{"formula": "vertical LaOI/GaTe heterostructure of monolayers", "xc": "r²SCAN+rVV10", "binding energy [meV/Å²]": 10.4, "spacing [Å]": 3.91, "interface dipole [eV]": -0.0523}
{"formula": "vertical MoSSe/Mo0.5W0.5S2 heterostructure of monolayers", "xc": "r²SCAN+rVV10", "binding energy [meV/Å²]": 17.8, "spacing [Å]": 3.49, "interface dipole [eV]": -0.0411}